Simulation summary

1. cubic Ag [Fm-3m], substitutional In-Ni pair (both on Ag sites), 108-site supercell, pair separation 4.12 Å, lattice-site separation 4.11 Å, 4 common host neighbors: RPBE on rescaled r2SCAN geometries (remark: the same calculation in r2SCAN missed its lab check on indium's pairs in Cu and Ag; may not be converged with the k-mesh) pair binding energy (positive when binding is favorable) -0.031 eV
2. β-Ga2O3, Ni in an interstitial position, defect charge +2, spin moment 2 μ_B, concentration 1·10²⁰ cm⁻³, neglecting scattering by free electrons and holes: r2SCAN + T-matrix and Boltzmann transport (remark: this method missed its lab check on dopants that give free carriers; the defect's scattering is probably a little low; leaves out scattering by the defect's spin or reorientation) mean inverse phonon lifetime at 1.5 THz from defect-induced force-constant changes alone 3.9 ns⁻¹, mean inverse phonon lifetime at 2 THz from defect-induced force-constant changes alone 16 ns⁻¹, mean inverse phonon lifetime at 3 THz from defect-induced force-constant changes alone 130 ns⁻¹, mean inverse phonon lifetime at 4 THz from defect-induced force-constant changes alone 140 ns⁻¹, mean inverse phonon lifetime at 6 THz from defect-induced force-constant changes alone 150 ns⁻¹
3. the gas-phase protolysis TiH(CH3)Cl2 + H2 → TiH2(CH3)Cl + HCl: PBE0-D3(BJ)//ωB97X-D3(BJ) (remark: the same calculation in ωB97M-V missed its lab check on transition metals' reaction enthalpies) enthalpy change from reactants to products at 298 K 194.9 kJ/mol
4. amorphous InGaZnO4 with 6.9 OH per nm², band of the symmetric C-H stretch of CH3 bonded to C (one mode per cell) at the reacting site before the step O-H* + O-ZnEt* → (O)2Zn* + C2H6 (earlier: ZnEt2 binds at O-H and loses Et as C2H6), 1.2 nm² cell: r2SCAN+rVV10 (remark: such values missed their lab check in r2SCAN+rVV10; one small patch, and a learned potential made the glass) vibrational frequency in the harmonic approximation 2990 cm^-1, ν_anh (Morse estimate) 2857 cm^-1, harmonic wavenumber after deuteration (H → D) 2148 cm^-1
5. alpha-quartz O2Si, C–S complex (C_O–S_O), charge +1, spin 1/2, about C1 symmetry, nucleus: O with 2 Si at 1.61 to 1.62 Å, 2.69 Å from the atom with the most spin: DD-PBE0 on HSE06 geometries isotropic ¹⁷O HFCC -6.67 MHz, A_dip(¹⁷O) (A∥ = A_iso + 2A_dip) -4.28 MHz, e²qQ/h for ¹⁷O -5.14 MHz, integrated spin magnetization in the atom's Voronoi volume 0.023 electrons
6. cyclopentadienyl detachment step on Hf–N-terminated HfN(100) (Hf(N(CH3)2)3(Cp)* → Hf(N(CH3)2)3* + (Cp)*): RPBE//rev-vdW-DF2 (remark: this method puts whole depositions too far uphill) surface reaction energy ΔE, each adsorbate in its own cell -1.46 eV
7. gaseous AlH2(vinyl), name: dihydrido(vinyl)aluminium: binary-encounter-Bethe (BEB) theory on G0W0 levels//ωB97X-D3(BJ) (remark: not checked against measurements) peak position of the electron-impact ionization cross section 64 eV
8. zinc blende SZn [F-43m], Gd atom occupying a Zn lattice site: DFT-HSE06 (remark: this method missed its lab check) highest stable charge state 1 e, lowest stable charge state 0.00 e
9. a free-standing (001) film of 6 cation layers cut from polar orthorhombic (Pca21) Hf0.5Zr0.5O2, polar axis c, Hf and Zr in alternate planes, 1×2 cell, with 2 × (OH⁻ added on the positive face and H⁺ added on the negative face), doped with 1 Y for Hf and 1 interstitial H per 53 Å² cell, dopants in the outermost cation layer at the polarization's positive face: r2SCAN+rVV10 (remark: not checked against measurements; includes a lasting rearrangement of the host) mean bond-vector displacement upon doping in cation plane 1, counted from the positive polarization face 0.22 Å, mean bond-vector displacement upon doping in cation plane 2, counted from the positive polarization face 0.10 Å, mean bond-vector displacement upon doping in cation plane 3, counted from the positive polarization face 0.04 Å, mean bond-vector displacement upon doping in cation plane 4, counted from the positive polarization face 0.01 Å, mean bond-vector displacement upon doping in cation plane 5, counted from the positive polarization face 0.01 Å, mean bond-vector displacement upon doping in cation plane 6, counted from the positive polarization face 0.00 Å
10. amorphous In-Ga-Zn oxide (In:Ga:Zn = 2:1:1), O atom (bonded to 2 In, 1 Ga and 1 Zn; 3.30 Å from the defect) at an O vacancy holding two H (charge 0; as two H on metals; the missing O was bonded to 1 In, 2 Ga and 1 Zn; nearest metals Ga at 1.7 Å, Zn at 1.8 Å, In at 2.2 Å, Ga at 3.1 Å and In at 3.7 Å): LAK on r2SCAN geometries (remark: such values missed their lab check; a learned potential made the glass) ¹⁷O quadrupole coupling constant (C_Q) 2.08 MHz
11. CdTe, As–As complex (As_Te–As_Te), charge state +2: DFT-r2SCAN average net Bader charge of 2 tellurium atoms at a distance of 5.8 Å from the defect centre -0.58 e, Q_Cd (Bader, single atom at r = 5.9 Å from the defect centre) 0.57 e, Q_Te (Bader, single atom at r = 6.4 Å from the defect centre) -0.58 e
12. reaction Rh(C2H4)2Cp(g) + 5 HCOOH(g) → Rh(s) + 2 C2H4(g) + 10 CO(g) + 15/2 H2(g): CCSD(T) with measured sublimation enthalpies change in enthalpy on reaction, ΔH, at 298 K 6.71 eV
13. β-Si3N4 [P63/m], Re on Si's site, charge +2, spin 1/2, about Cs symmetry, nucleus: Si with 4 N at 1.71 to 1.79 Å, 3.17 Å from the atom with the most spin: DFT-HSE06 integrated spin magnetization in the atom's Voronoi volume 0.007 electrons, N_s↑ − N_s↓ in the atom's PAW sphere 0.002 electrons, p-orbital spin population in the atom's PAW sphere 0.005 electrons, integrated d spin density inside the atomic PAW sphere 0.001 electrons
14. aqueous [VOF(OH)(H2O)3], distorted octahedral, doublet: B3LYP-D4/C-PCM with no outer waters O-H bond distance (most positive H) 0.972 Å, zero-point energy 241.1 kJ/mol, V coordination number 6
15. AlN, Mg–Mg complex (Mg_Al–Mg_Al), charge -1, spin 1/2, about Cs symmetry, nucleus: Al with 4 N at 1.86 to 1.89 Å, 1.86 Å from the atom with the most spin, mean of 2 alike: DFT-HSE06 (remark: the isotropic part lacks core polarization) smallest-magnitude principal value of the ²⁷Al hyperfine tensor -24.8 MHz, aluminum-27 A-tensor principal value ranked second by magnitude -26.6 MHz, ²⁷Al principal hyperfine constant A_ii (largest in magnitude) -27.2 MHz
16. reaction AlCl3* → AlCl2* + Cl* on Al-terminated γ-TiAl(110) precovered with 8.8 Cl per nm², A = 1.37 nm²: rev-vdW-DF2 (remark: this method missed its lab check on clean surfaces' barriers; the layer has a lower arrangement that the search missed; the surface itself rearranges; the layer rearranges into a higher form than its reference, and a lower one may exist; the search may have missed a lower arrangement of the layer; may include a further rebuilding of the surface; the layer is metastable; only an estimate, as no saddle converged) apparent activation energy relative to the gas-phase reactant 0.36 eV, E_TS(covered) − E_TS(clean), both relative to the gas phase 2.14 eV